With PBEsol, we obtain for a single Ta adatom on Rh(110) (remark: the adatom is metastable, as it's lower once it enters or rearranges the surface) an energy change on exchange with a surface atom of -0.731 eV.

Calculations on an Ir adatom on Mg(0001) with r²SCAN+rVV10 (remark: the adatom is metastable, as it's lower once it enters or rearranges the surface) yield an energy change on exchange with a surface atom of -2.605 eV.